Calculated properties

Hf2S3Se3V in R3
functional: r²SCAN+rVV10+SOC
density of states within about 0.2 eV of the Fermi level: 0.318 states/eV per atom
largest spin moment on one atom: 1.400 μB
largest orbital moment on one atom, in size: 0.045 μB

AsLaORh in P4/nmm
functional: mBEEF
density of states within about 0.2 eV of the Fermi level: 0.528 states/eV per atom

Cu2MnSe3SnTe in Cm
functional: DFT-PBEsol
density of states within about 0.2 eV of the Fermi level: 0.245 states/eV per atom
spin polarisation near the Fermi level: 7.43 %
shear modulus (Hill average): 18.70 GPa
Young's modulus (Hill average): 50.79 GPa
largest spin moment on one atom: 3.978 μB
Poisson's ratio (Hill average): 0.358

Sc-Pt-Cu compound ScPtCu in I4mm
functional: rev-vdW-DF2
density of states within about 0.2 eV of the Fermi level: 0.532 states/eV per atom
mean Fermi velocity: 4.235 10⁵ m/s